## RuCuAl4 [P4/nmm]
DFT-PBEsol results
mean density of states in a window of roughly ±0.4 eV centred on EF: 0.421 states/eV per atom

## La7Ni3 [P6_3mc], +1% isotropic strain within the (10-10) plane
DFT-r2SCAN results
mean density of states in a window of roughly ±0.4 eV centred on EF: 1.028 states/eV per atom

## TaW3S8 [Pmm2], +1% isotropic strain within the (010) plane
PBE+D3(BJ) results
mean density of states in a window of roughly ±0.4 eV centred on EF: 0.215 states/eV per atom
E_strained − E_unstrained: 3.066 meV per atom
direction-averaged in-plane stress σip (positive for tension): 2.810 GPa

## ZrNb5N6 [Cmmm]
DFT (LDA) results
mean density of states in a window of roughly ±0.4 eV centred on EF: 0.457 states/eV per atom

## ordered Ta0.5Nb2.5CN2 [C2/m], +1.6% isotropic strain within the (010) plane
WC results
mean density of states in a window of roughly ±0.4 eV centred on EF: 0.377 states/eV per atom

## Ti4S7Se [P3m1]
LAK results
mean density of states in a window of roughly ±0.4 eV centred on EF: 0.245 states/eV per atom

## ZrNb7N8 [Cmmm]
revTPSS results
mean density of states in a window of roughly ±0.4 eV centred on EF: 0.442 states/eV per atom

## ordered Hf0.25Zr0.25Ti0.5GeSi [C222], [010] axis strained uniaxially by -0.75%
optB88-vdW results
mean density of states in a window of roughly ±0.4 eV centred on EF: 0.360 states/eV per atom

## Hf2ZrSnTe8 [P2/m]
vdW-DF-C09 results
mean density of states in a window of roughly ±0.4 eV centred on EF: 0.362 states/eV per atom

## TaWMo2Se8 [Pmm2]
DFT-r2SCAN results
mean density of states in a window of roughly ±0.4 eV centred on EF: 0.226 states/eV per atom

## W3AlMo2N6 [Cm], sheared by +0.75% between the [001] and [010] axes
DFT-PBE results
mean density of states in a window of roughly ±0.4 eV centred on EF: 0.323 states/eV per atom
E_strained − E_unstrained: 0.379 meV per atom
stress in shear: 1.605 GPa

## Co2OS [P-4m2], no spin
PBE+U results
mean density of states in a window of roughly ±0.4 eV centred on EF: 0.631 states/eV per atom

## TaWC2 [C2/m]
LAK results
mean density of states in a window of roughly ±0.4 eV centred on EF: 0.356 states/eV per atom

## ordered W0.5Mo0.5GeSi [Cm], +2% isotropic strain within the (001) plane
DFT-r2SCAN results
mean density of states in a window of roughly ±0.4 eV centred on EF: 0.160 states/eV per atom
E_strained − E_unstrained: 17.28 meV per atom
direction-averaged in-plane stress σip (positive for tension): 9.323 GPa

## Ta2NbWO8 [C2/m], +2.4% biaxial strain in (001), no Poisson relaxation
AM05 results
mean density of states in a window of roughly ±0.4 eV centred on EF: 0.499 states/eV per atom

## Ta6CN2 [P-31m], P-31m-ordered, unlike-pair fraction 33%
DFT-PBE results
mean density of states in a window of roughly ±0.4 eV centred on EF: 0.320 states/eV per atom
energy relative to the ordered P312 structure: 6.657 meV per atom

## TaMo2Cu2Al6 [Cm], +0.8% isotropic strain within the (001) plane
DFT-PBE results
mean density of states in a window of roughly ±0.4 eV centred on EF: 0.464 states/eV per atom
E_strained − E_unstrained: 1.130 meV per atom
direction-averaged in-plane stress σip (positive for tension): 1.524 GPa

## La4Ni3O8 [I4/mmm], +2% biaxial strain in the (001) plane, other dimensions held
revPBE results
remark: doubtful
mean density of states in a window of roughly ±0.4 eV centred on EF: 0.325 states/eV per atom

## MgCuW2O8 [P2]
DFT-PBE results
mean density of states in a window of roughly ±0.4 eV centred on EF: 0.213 states/eV per atom
spin polarisation of the electronic states near the Fermi level: -83.16 %
maximum spin magnetic moment on a single atom: 0.630 μB

## WSb2 [C2/m]
PBE+SOC results
mean density of states in a window of roughly ±0.4 eV centred on EF: 0.455 states/eV per atom

## Ti6AlSiC4 [P-6m2]
DFT-PBE results
mean density of states in a window of roughly ±0.4 eV centred on EF: 0.326 states/eV per atom

## ZrWMo4N6 [P3m1], 2 GPa
DFT-PBEsol results
mean density of states in a window of roughly ±0.4 eV centred on EF: 0.410 states/eV per atom

## HfTi7Si7Ge [Pm], at 1.5 GPa
DFT-PBE results
mean density of states in a window of roughly ±0.4 eV centred on EF: 0.401 states/eV per atom

## ordered NiGe0.125Si0.875 [Pm]
SCAN results
mean density of states in a window of roughly ±0.4 eV centred on EF: 0.264 states/eV per atom

## MnFeNi2 [P4/mmm], -3% biaxial strain in the (001) plane
DFT-PBEsol results
mean density of states in a window of roughly ±0.4 eV centred on EF: 1.020 states/eV per atom
maximum spin magnetic moment on a single atom: 2.556 μB
E_strained − E_unstrained: 19.64 meV per atom
direction-averaged in-plane stress σip (positive for tension): -9.531 GPa

## Na9Pb4 [Cmcm]
r²SCAN+rVV10 results
mean density of states in a window of roughly ±0.4 eV centred on EF: 0.269 states/eV per atom

## Ti2NbCo9 [Cmmm], +3.6% uniaxial strain along [100], other dimensions held
DFT-PBEsol results
mean density of states in a window of roughly ±0.4 eV centred on EF: 1.401 states/eV per atom
E_strained − E_unstrained: 17.87 meV per atom
tension-positive uniaxial stress: 14.05 GPa

## MnFe2 [C2/m], -2.4% biaxial strain in the (010) plane
DFT-PBEsol results
mean density of states in a window of roughly ±0.4 eV centred on EF: 1.206 states/eV per atom
maximum spin magnetic moment on a single atom: 1.246 μB
direction-averaged in-plane stress σip (positive for tension): -9.225 GPa

## A7 antimony
revPBE results
remark: doubtful
mean density of states in a window of roughly ±0.4 eV centred on EF: 0.168 states/eV per atom

## Lu4PdGe8 [Pmm2]
DFT-r2SCAN results
mean density of states in a window of roughly ±0.4 eV centred on EF: 0.319 states/eV per atom

## NbZrSi2O8 [I-4]
DFT-PBE results
remark: doubtful
mean density of states in a window of roughly ±0.4 eV centred on EF: 0.242 states/eV per atom

## Co3Ni2Si10 [C2/m]
DFT-PBE results
mean density of states in a window of roughly ±0.4 eV centred on EF: 0.203 states/eV per atom